DFT results

compound & space group & method & result \\
\hline
Sn$_4$Ni$_{15}$Hf & P4/mmm & r²SCAN & 5d orbital population per Hf atom (occupied states) 3.3; band center ε_5d − E$_F$ of occupied Hf states -3.07 eV; 3d orbital population per Ni atom (occupied states) 8.9; band center ε_3d − E$_F$ of occupied Ni states -1.76 eV; 5s orbital population per Sn atom (occupied states) 1.5; band center ε_5s − E$_F$ of occupied Sn states -8.52 eV \\
MnTi$_3$N & Cmcm & r²SCAN & calculated bandgap energy 0.00 eV \\
In$_2$Cs$_4$S$_5$ & P$\bar{1}$ & r2SCAN+rVV10 & ΔH$_f$ -1.28 eV/atom \\
Ta$_3$PbS$_6$ & P6$_3$/mcm & r²SCAN & C$_{11}$ 178 GPa; C$_{12}$ 49.7 GPa; C$_{13}$ 26.9 GPa; C$_{33}$ 109 GPa; C$_{44}$ 28.5 GPa \\
ScOBr (scandium oxide bromide) & Pmmn & r2SCAN+rVV10 & modulus of rigidity 25.7 GPa; Young modulus 63.3 GPa; Poisson's ratio (μ) 0.23; mass density 3.87 g/cm³; inverse volume compressibility 28.7 GPa; Ranganathan–Ostoja-Starzewski anisotropy index 4.5 \\
PdRh$_5$Zr$_6$ & Immm & r²SCAN & reflectivity (450 nm) 33 %; reflectivity (550 nm) 39 %; reflectivity (633 nm) 55 %; reflectivity (650 nm) 58 % \\
imiterite HgAg$_2$S$_2$ & - & r2SCAN + SOC & spin splitting of the valence band 0.00 meV; VB spin-splitting coefficient α 0.00 eV Å; conduction-band spin splitting 0.00 meV; conduction-band spin-splitting coefficient α 0.00 eV Å \\
Mo$_7$Tl$_2$O$_{22}$ & C2/c & r²SCAN & cell volume per atom 15.0 Å3/atom \\
RhCoZrSc & F$\bar{4}$3m & r²SCAN & absorption cross section per unit volume of a small sphere in water from 400 to 700 nm 14 μm²/μm³; absorption cross section per unit volume of a small sphere in water from 700 to 1350 nm 6.8 μm²/μm³ \\
Sn$_4$IrNi$_2$ & C2/m & r²SCAN & reflectance dip wavelength 450 nm; reflectance at the local minimum of the reflection spectrum 46 % \\
CoAgRb$_2$O$_4$ & Amm2 & r2SCAN+U & mean Bader basin volume V$_{Bader}$ of Rb 27.0 Å3; mean Bader basin volume V$_{Bader}$ of Ag 20.3 Å3; mean Bader basin volume V$_{Bader}$ of Co 14.1 Å3; mean Bader basin volume V$_{Bader}$ of O 16.9 Å3 \\
Pt2Ag4Au3 & C2/m & r²SCAN & avg. Im ε$_{inter}$ for λ from 800 to 2500 nm 29 \\
Ga$_2$Cu$_2$La & P4/nmm & r²SCAN & unscreened plasma energy of the conduction electrons 4.97 eV; minimum unscreened ħω_p over polarizations 4.30 eV; first (lowest) plasmon energy 13.30 eV; −Re(ε)/Im(ε) at a wavelength of 633 nm 0.47; fraction of incident sunlight absorbed by an opaque specimen 36 %; visible transmittance T$_{vis}$ at a film thickness of 10 nm 33 % \\
Zn$_{10}$Ag$_2$Ca & Fmmm & r²SCAN & reflectivity (450 nm) 70 %; reflectivity (550 nm) 74 %; reflectivity (633 nm) 78 %; reflectivity (650 nm) 78 % \\
S (sulphur) & C222$_1$ & r2SCAN+rVV10 & m$_e$* (DOS) 1.4 mₑ; N$_c$ at room temperature 4.2e+19 cm⁻³; energy difference between the first and second conduction bands 0.19 eV; hole effective mass 0.98 mₑ; hole DOS mass m$_{dh}$ 1.7 mₑ; effective DOS N$_v$ (T = 300 K) 5.4e+19 cm⁻³ \\
Bi$_2$TeS$_2$ & R$\bar{3}$m & HSE & calculated bandgap energy 1.73 eV \\
GaMnV$_6$ & Pm$\bar{3}$ & r²SCAN & modulus of rigidity 97.0 GPa; Young modulus 244 GPa; Poisson's ratio (μ) 0.26; mass density 6.78 g/cm³; inverse volume compressibility 167 GPa; Ranganathan–Ostoja-Starzewski anisotropy index 0.08 \\
ZrY$_3$Li$_3$Te$_8$ & R$\bar{3}$m & r2SCAN+rVV10 & minimum zirconium–tellurium bond distance d$_{min}$ 2.95 angstrom; minimum lithium–tellurium bond distance d$_{min}$ 3.00 angstrom; minimum yttrium–tellurium bond distance d$_{min}$ 3.06 angstrom \\
SnPdCoTi & I$\bar{4}$m2 & r²SCAN & g(E$_F$) 0.39 per eV per atom \\
Co$_2$K$_5$O$_6$ & C2/c & r2SCAN+U & cell volume per atom 18.4 Å3/atom \\
GaLa$_2$Si$_2$ & C2/m & r²SCAN & C$_{44}$ 70.2 GPa; C$_{55}$ 36.3 GPa; C$_{66}$ 43.0 GPa; C$_{15}$ -11.7 GPa; C$_{25}$ 6.2 GPa; C$_{35}$ -8.8 GPa \\
NpHgRb$_2$Br$_6$ & R$\bar{3}$ & HSE & calculated bandgap energy 1.76 eV \\
SrTi2F10 & C2/c & r²SCAN & slope of E$_g$ versus pressure 43.2 meV/GPa; calculated hydrostatic deformation potential of the gap (dE_g/dlnV) -2.35 eV; calculated logarithmic volume derivative of the minimum direct bandgap -2.55 eV; inverse volume compressibility 54.4 GPa \\
CuRh$_2$Ca$_2$ & Immm & r²SCAN & average Ca Bader charge 1.33 e; average Rh Bader charge -1.15 e; average Cu Bader charge -0.37 e \\